First-principles data

With r2SCAN, we obtain for a-Al$_2$O$_3$–B$_2$O$_3$ (74 mol% Al$_2$O$_3$, 26 mol% B$_2$O$_3$) (remark: a learned potential made the glass) a static dielectric constant of 7.07.

Calculations on a-SiO$_2$–CaO (79 mol% SiO$_2$, 21 mol% CaO) with r2SCAN (remark: a learned potential made the glass) yield a static dielectric constant of 5.72.

Calculations on a-In$_2$O$_3$–Ga$_2$O$_3$–Al$_2$O$_3$ (52 mol% In$_2$O$_3$, 39 mol% Ga$_2$O$_3$, 9 mol% Al$_2$O$_3$) with r2SCAN (remark: a learned potential made the glass) yield a static dielectric constant of 14.0.

With r2SCAN, we obtain for a-HfO$_2$–SrO–La$_2$O$_3$ (55.1 mol% HfO$_2$, 36.8 mol% SrO, 8.1 mol% La$_2$O$_3$) (remark: a learned potential made the glass) a static dielectric constant of 17.4.

With r2SCAN, we obtain for amorphous Hf51Sc49 oxide (remark: a learned potential made the glass) a static dielectric constant of 19.4.

With r2SCAN, we obtain for a-In$_2$O$_3$–SnO$_2$–ZnO–Al$_2$O$_3$ (41.2 mol% In$_2$O$_3$, 35.3 mol% SnO$_2$, 17.6 mol% ZnO, 5.9 mol% Al$_2$O$_3$) (remark: a learned potential made the glass) a static dielectric constant of 15.2.

With r2SCAN, we obtain for a-SnO$_2$–Ga$_2$O$_3$–GeO$_2$ (74.9 mol% SnO$_2$, 17 mol% Ga$_2$O$_3$, 8.2 mol% GeO$_2$) (remark: a learned potential made the glass) a static dielectric constant of 13.5.

Calculations on a-Ta$_2$O$_5$–TiO$_2$–Nb$_2$O$_5$ (28.8 mol% Ta$_2$O$_5$, 56.1 mol% TiO$_2$, 15.1 mol% Nb$_2$O$_5$) with r2SCAN (remark: a learned potential made the glass) yield a static dielectric constant of 22.5.

Calculations on a-Al$_{0.75}$Sc$_{0.25}$O$_{1.33}$N$_{0.12}$ with r2SCAN (remark: a learned potential made the glass) yield a static dielectric constant of 11.0.

With r2SCAN, we obtain for a-HfO$_2$–TiO$_2$–TeO$_2$ (50 mol% HfO$_2$, 25 mol% TiO$_2$, 25 mol% TeO$_2$) (remark: a learned potential made the glass) a static dielectric constant of 21.1.

Calculations on a-Si$_{28}$Te$_{72}$ (at.%) with r2SCAN (remark: a learned potential made the glass) yield a static dielectric constant of 10.6.

Calculations on a-In$_2$O$_3$-SnO$_2$-Ga$_2$O$_3$ (molar ratio 78:16.5:5.5) with r2SCAN (remark: a learned potential made the glass) yield a static dielectric constant of 15.1.

Calculations on a-SiO$_2$–Na$_2$O–P$_2$O$_5$–BaO (75.3 mol% SiO$_2$, 13.5 mol% Na$_2$O, 4.1 mol% P$_2$O$_5$, 7.1 mol% BaO) with r2SCAN (remark: a learned potential made the glass) yield a static dielectric constant of 5.70.

Calculations on a-SnO$_2$–Al$_2$O$_3$ (75 mol% SnO$_2$, 25 mol% Al$_2$O$_3$) with r2SCAN (remark: a learned potential made the glass) yield a static dielectric constant of 12.2.

Calculations on amorphous Ta52Ba25Sc15Si8 oxide with r2SCAN (remark: a learned potential made the glass) yield a static dielectric constant of 15.8.

With r2SCAN, we obtain for a-Ta$_2$O$_5$–TiO$_2$–SrO (36.1 mol% Ta$_2$O$_5$, 34 mol% TiO$_2$, 29.9 mol% SrO) (remark: a learned potential made the glass) a static dielectric constant of 20.1.

Calculations on a-HfO$_2$–Nb$_2$O$_5$–SiO$_2$ (73.5 mol% HfO$_2$, 20.5 mol% Nb$_2$O$_5$, 6 mol% SiO$_2$) with r2SCAN (remark: a learned potential made the glass) yield a static dielectric constant of 17.4.

With r2SCAN, we obtain for a-Hf$_{0.51}$Al$_{0.49}$O$_{0.99}$N$_{0.51}$ (remark: a learned potential made the glass) a static dielectric constant of 16.5.

With r2SCAN, we obtain for a-Ta$_2$O$_5$–HfO$_2$ (41.8 mol% Ta$_2$O$_5$, 58.2 mol% HfO$_2$) (remark: a learned potential made the glass) a static dielectric constant of 17.9.

With r2SCAN, we obtain for amorphous Sn54Zn26Mg20 oxide (remark: a learned potential made the glass) a static dielectric constant of 14.5.

Calculations on a-Ta$_2$O$_5$–La$_2$O$_3$ (57 mol% Ta$_2$O$_5$, 43 mol% La$_2$O$_3$) with r2SCAN (remark: a learned potential made the glass) yield a static dielectric constant of 20.3.

With r2SCAN, we obtain for hafnium aluminum zirconium silicon oxynitride glass (Hf0.36Al0.29Zr0.23Si0.12O1.565N0.193) (remark: a learned potential made the glass) a static dielectric constant of 15.3.

Calculations on a-La$_{0.55}$Si$_{0.45}$O$_{0.79}$N$_{0.62}$ with r2SCAN (remark: a learned potential made the glass) yield a static dielectric constant of 20.2.

Calculations on amorphous As21Ge20Se39S20 with r2SCAN (remark: a learned potential made the glass) yield a static dielectric constant of 8.88.